Calculated properties

- orthorhombic TaNb3O8 in Immm, (001) surface, 3.5 Å thin film: optPBE-vdW density of states within about 0.2 eV of the Fermi energy 0.662 states/eV per atom
- rhombohedral SrMg2Au4Al in R-3m: DFT (PBEsol) density of states within about 0.2 eV of the Fermi energy 0.396 states/eV per atom
- tetragonal IrRh4In5 in P4/mmm, (110) surface, 8.8 Å thin film: DFT (PBEsol) density of states within about 0.2 eV of the Fermi energy 0.572 states/eV per atom
- tetragonal TaNi2Al5 in I4/mmm: r2SCAN+rVV10 density of states within about 0.2 eV of the Fermi energy 0.263 states/eV per atom